Calculated properties

Ag2Al6AsP3S4 in Pm (carriers: holes) was studied in HSE06 with spin-orbit coupling where it matters, averaged at 300 K, over all directions, where its direction-averaged hole mass from HSE06 equals 0.55 mₑ. Within r2SCAN+rVV10, a neutral Ge vacancy in stannite Cu2CdGeSe4 in I-42m is found to have a change in total supercell magnetisation on introducing a vacancy of 0.00 Bohr magnetons. Within HSE06, PtBr2F2 in P2_1/c, No. 14 is found to have a calculated band gap Eg of 2.53 eV. An Ag interstitial defect in Sn2In4Hg2SeS11 in C2/m, No. 12 was studied in r2SCAN+rVV10, where its ΔV on adding one Ag atom equals 9.3 Å3 and its Δμ_tot of the cell upon incorporation of a single Ag atom equals 0.00 Bohr magnetons. Within r2SCAN, Zn3BN3 in P4/mmm, No. 123 is found to have a mass density of 5.70 g/cc, a cohesive energy Ec of 3.70 eV atom⁻¹ and a N(EF) of 0.048 per eV per atom. Cd14GeSe16 in Cm, No. 8 was studied in HSE06, where its calculated band gap Eg equals 1.24 eV. Within r2SCAN, PdZr2S4 in C2/m is found to have a net magnetic moment μ of 0.00 μB/atom. Cu2La2Te3Se in P2_1, No. 4 was studied in r2SCAN+rVV10, where its net magnetic moment μ equals 0.00 μB/atom. Within r2SCAN, a (010) slab of lanthanum niobate in Cmc2_1, No. 36 is found to have an ionisation energy of 6.51 eV. Within r2SCAN+rVV10, CaF2 in P-62m is found to have a mean surface energy of the equilibrium morphology of 0.90 J m⁻², a Wulff area fraction of the main facet family of 38 %, an equilibrium morphology flatness of 1, an elongation of the equilibrium crystal shape of 1.06, a Wulff crystal sphericity of 0.95 and an energy of formation of a 5 nm nanocrystal of -4.172 eV atom⁻¹. In experiments on CaF2 (phase not stated), the surface energy is 0.45 J/m² (78 K). SnV4O12 (tin vanadium oxide) in P-1, No. 2 was studied in r2SCAN, where its net magnetic moment μ equals 0.00 μB/atom. Within r2SCAN, a (010) slab of TiCuGaGe (titanium copper gallium germanide) in Pmmm, No. 47 is found to have an E_surf of 1.29 J m⁻². Within r2SCAN, MnFe3CoAs4 (manganese iron cobalt arsenide) in Cm, No. 8 is found to have a bulk elastic modulus of 71 GPa. Within r2SCAN, Na5Ir4O12 (sodium iridium oxide) in P-1, No. 2 is found to have an average volume per atom of 12.1 Å³ per atom. Within HSE06, tristrontium tungstate in R-3, No. 148 is found to have a calculated band gap Eg of 4.75 eV. Ba2LiB5O10 in P2_1/m, No. 11 was studied in r2SCAN, where its G equals 35 GPa and its tensile modulus equals 90 GPa. Within r2SCAN, Zr8CuN8S5 in P3m1, No. 156 is found to have a formation energy of -1.81 eV atom⁻¹. Within HSE06, KY3S5 (potassium yttrium sulfide) in Cmcm, No. 63 is found to have a calculated smallest direct gap of 1.83 eV and a calculated SOC-corrected band gap of 1.83 eV. NaSr7Ti8N16 in P4mm was studied in r2SCAN, where its net magnetic moment μ equals 0.00 μB/atom. Zr6O11 (zirconium oxide) in Pmm2, No. 25 was studied in HSE06, where its calculated smallest direct gap equals 1.67 eV and its calculated SOC-corrected band gap equals 1.15 eV. Within r2SCAN, N-niobium pentoxide is found to have a formation energy of -2.88 eV atom⁻¹. When Nb2O5 (high-temperature form, P2/m) is measured, the formation enthalpy is -454 kcal/mol (298 K). Within HSE06, ordered Ga0.75Al1.25O3 in C2/m, No. 12 is found to have a mass density of 4.64 g/cc and an energy relative to competing phases of 15 meV/atom. Within r2SCAN, Sn2Hf3CN in P2_1/m, No. 11 is found to have a calculated band gap Eg of 0.00 eV. Within r2SCAN+rVV10, a (010) slab of Pb3Zr2TiO12 (lead zirconium titanium oxide) in P2/c, No. 13 (remark: about 0.9 eV less on a face of like energy) is found to have an ionization energy (IE) calculated with a semilocal XC functional of 7.65 eV and a semi-local DFT electron affinity (EA) of 6.52 eV. Within r2SCAN, WTaAlMgN4 in Pmn2_1, No. 31 is found to have a clamped-ion permittivity ε∞ computed with the r2SCAN functional of 10.24. Within r2SCAN+rVV10, protactinium pentafluoride in Cmcm, No. 63 is found to have a net magnetic moment μ of 0.00 μB/atom. Within r2SCAN, the Sc-Ta-Al compound Sc2Ta4Al7 in R-3m, No. 166 is found to have a formation energy of -0.41 eV atom⁻¹. Cr5Se8 (chromium selenide) in C2/m, No. 12 was studied in r2SCAN, where its bulk elastic modulus equals 42 GPa. A neutral Ca vacancy in Ca2Ir2Al in Immm was studied in r2SCAN, where its change in total supercell magnetisation on introducing a vacancy equals 0.00 Bohr magnetons. GaRbGe4Se10 in I-4, No. 82 was studied in the study of doping limits (r2SCAN+rVV10, against HSE06's band edges), where its p-type doping limit relative to the valence band maximum equals 0.94 eV, its n-type pinning energy below the CBM equals 0.85 eV and its lower of the n-type and p-type doping limits equals 0.85 eV. Within r2SCAN, Cr2CoB2 in P4/mbm is found to have a largest site-resolved magnetic moment of 1.73 Bohr magnetons, a magnetization of 1.21 T, a modulus of the electron spin polarization P(EF) of 47 % and a magnetic energy difference ΔE = E_other − EFM (lowest-energy other order) of 42 meV per magnetic atom. Within r2SCAN, the (100) surface of Zr4TiGe3 in I4/mcm is found to have an E_surf of 1.93 J m⁻².